GGA-PBEsol predicts that the band of the C-H stretch of CH bonded to two C and O (one mode per cell) at the reacting site after the step O-HfCl3* + iPrOH → O-HfCl2(OiPr)* + HCl (earlier: HfCl4 binds at O-H and loses Cl as HCl) on Q³ α-cristobalite SiO2(101) surface (4.9 SiOH nm⁻²) (1.6 nm² cell) (remark: such values missed their lab check in r2SCAN+rVV10; another conformer than in r2SCAN+rVV10; the product may have lower forms) has a ν̃_harm of 2915 cm-1.
r2SCAN+rVV10 gives the band of the wag of H bonded to B and Mo (2 modes per cell) at the reacting site after the step BH3 → BH2* + H* on pristine Mo(110) (1.1 nm² cell) (remark: such values missed their lab check in r2SCAN+rVV10; the product may have lower forms) a mean harmonic wavenumber weighted by IR intensity of 433 cm-1 and a harmonic frequency ω of the deuterated analog (D for H) of 310 cm-1.
GGA-PBEsol gives the band of the twist of GeH2 bonded to two Ge (one mode per cell) at the reacting site after the step Ge2H6(g) → Ge2H5* + H* (at neighbouring atoms of two dimers in one row (bare Si and bare Ge)) on pristine Si(001)(2×1) (2.4 nm² cell) (remark: the product may have lower forms) a ν̃_harm of 579 cm-1.